Computed values

Task: estimate the r²SCAN+rVV10 result for a surface Ir atom (bonded to 6 O; 1.2 Å below the surface's top heavy atom; one of 6 alike) of bare IrO2(110) (remark: the thin slab distorts).
Answer: d_min(Ir–O) 1.95 Å and max. Ir-O bond distance 2.00 Å